DFT results

Calculations on C$_{16}$H$_8$F$_6$O$_6$S$_2$ (No. 2) with r2SCAN+rVV10 yield an electrons per atom (filled shells, S 3p) of 1.3, a band centre from the valence band top (filled shells, S 3p) of -8.24 eV, an electrons per atom (filled shells, F 2p) of 4.9 and a band centre from the valence band top (filled shells, F 2p) of -7.59 eV.
Calculations on CaAg$_2$Al$_5$ (No. 71) with r2SCAN yield an electrons per atom (filled shells, Ag 4d) of 9.7, a band centre from the Fermi level (filled shells, Ag 4d) of -6.32 eV, an electrons per atom (filled shells, Al 3p) of 2.4 and a band centre from the Fermi level (filled shells, Al 3p) of -3.61 eV.
With r2SCAN, we obtain for VW (No. 74) an electrons per atom (filled shells, V 3d) of 3.9, a band centre from the Fermi level (filled shells, V 3d) of -1.55 eV, an electrons per atom (filled shells, W 5d) of 5.1 and a band centre from the Fermi level (filled shells, W 5d) of -2.29 eV.
With r2SCAN, we obtain for CsPtAtO6 (P312) an electrons per atom (filled shells, Cs 5p) of 6.0, a band centre from the valence band top (filled shells, Cs 5p) of -6.26 eV, an electrons per atom (filled shells, Pt 5d) of 7.4, a band centre from the valence band top (filled shells, Pt 5d) of -3.93 eV, an electrons per atom (filled shells, At 6p) of 1.7 and a band centre from the valence band top (filled shells, At 6p) of -5.84 eV.
Calculations on Sr$_3$Ag$_2$As$_4$ (No. 12) with r2SCAN+rVV10 yield an electrons per atom (filled shells, Ag 4d) of 9.8, a band centre from the Fermi level (filled shells, Ag 4d) of -5.31 eV, an electrons per atom (filled shells, As 4s) of 1.8, a band centre from the Fermi level (filled shells, As 4s) of -10.79 eV, an electrons per atom (filled shells, As 4p) of 4.2 and a band centre from the Fermi level (filled shells, As 4p) of -2.71 eV.
Calculations on RbKNaAs (No. 164) with r2SCAN+rVV10 yield an electrons per atom (filled shells, As 4p) of 4.8 and a band centre from the valence band top (filled shells, As 4p) of -0.48 eV.
Calculations on Ba$_3$P (No. 166) with r2SCAN+rVV10 yield an electrons per atom (filled shells, Ba 5p) of 6.0, a band centre from the Fermi level (filled shells, Ba 5p) of -14.42 eV, an electrons per atom (filled shells, P 3p) of 5.0 and a band centre from the Fermi level (filled shells, P 3p) of -1.82 eV.
With r2SCAN, we obtain for CsBC$_4$N$_4$ (No. 88) an electrons per atom (filled shells, Cs 5p) of 6.0, a band centre from the valence band top (filled shells, Cs 5p) of -4.12 eV, an electrons per atom (filled shells, B 2p) of 2.3, a band centre from the valence band top (filled shells, B 2p) of -4.51 eV, an electrons per atom (filled shells, C 2p) of 2.5 and a band centre from the valence band top (filled shells, C 2p) of -1.77 eV.
With r2SCAN+rVV10, we obtain for Tl2Pb3UTe6 (C2/m) an electrons per atom (filled shells, U 6d) of 2.4, an electrons per atom (filled shells, U 5f) of 2.9, a band centre from the valence band top (filled shells, U 5f) of -0.72 eV, an electrons per atom (filled shells, Te 5s) of 1.7, a band centre from the valence band top (filled shells, Te 5s) of -10.70 eV and an electrons per atom (filled shells, Te 5p) of 4.3.
With r2SCAN+rVV10, we obtain for germanium phosphide (No. 166) an electrons per atom (filled shells, Ge 4s) of 1.3, a band centre from the Fermi level (filled shells, Ge 4s) of -10.35 eV, an electrons per atom (filled shells, Ge 4p) of 2.5, an electrons per atom (filled shells, P 3p) of 3.5 and a band centre from the Fermi level (filled shells, P 3p) of -4.00 eV.
Calculations on La$_2$RhIn$_6$Sn$_2$ (No. 123) with r2SCAN yield an electrons per atom (filled shells, In 5s) of 1.2, a band centre from the Fermi level (filled shells, In 5s) of -5.47 eV, an electrons per atom (filled shells, In 5p) of 1.8, a band centre from the Fermi level (filled shells, In 5p) of -3.09 eV, an electrons per atom (filled shells, Sn 5s) of 1.4 and a band centre from the Fermi level (filled shells, Sn 5s) of -7.14 eV.
Calculations on C8H13NO3 (P-1) with r2SCAN+rVV10 yield an electrons per atom (filled shells, C 2p) of 2.8, a band centre from the valence band top (filled shells, C 2p) of -4.55 eV, an electrons per atom (filled shells, H 1s) of 0.7, a band centre from the valence band top (filled shells, H 1s) of -4.74 eV, an electrons per atom (filled shells, O 2p) of 4.5 and a band centre from the valence band top (filled shells, O 2p) of -4.38 eV.
Calculations on C$_{14}$H$_{15}$N$_5$O (No. 2) with r2SCAN+rVV10 yield an electrons per atom (filled shells, C 2p) of 2.6, a band centre from the valence band top (filled shells, C 2p) of -5.98 eV, an electrons per atom (filled shells, H 1s) of 0.7, a band centre from the valence band top (filled shells, H 1s) of -6.63 eV, an electrons per atom (filled shells, O 2p) of 4.7 and a band centre from the valence band top (filled shells, O 2p) of -4.07 eV.
With r2SCAN+rVV10, we obtain for Ni(H$_2$PO$_2$)$_2$·6H$_2$O (No. 15) an electrons per atom (filled shells, Ni 3d) of 8.2, a band centre from the valence band top (filled shells, Ni 3d) of -0.95 eV, an electrons per atom (filled shells, H 1s) of 0.5, a band centre from the valence band top (filled shells, H 1s) of -6.50 eV, an electrons per atom (filled shells, P 3p) of 1.9 and a band centre from the valence band top (filled shells, P 3p) of -5.83 eV.
Calculations on HfVSi (No. 62) with r2SCAN yield an electrons per atom (filled shells, Hf 5d) of 3.2, a band centre from the Fermi level (filled shells, Hf 5d) of -2.07 eV, an electrons per atom (filled shells, V 3d) of 4.0, a band centre from the Fermi level (filled shells, V 3d) of -1.29 eV, an electrons per atom (filled shells, Si 3p) of 3.1 and a band centre from the Fermi level (filled shells, Si 3p) of -3.03 eV.
With r2SCAN, we obtain for Mg$_2$IrAl$_3$ (No. 194) an electrons per atom (filled shells, Ir 5d) of 8.4, a band centre from the Fermi level (filled shells, Ir 5d) of -2.97 eV, an electrons per atom (filled shells, Al 3p) of 2.7 and a band centre from the Fermi level (filled shells, Al 3p) of -3.73 eV.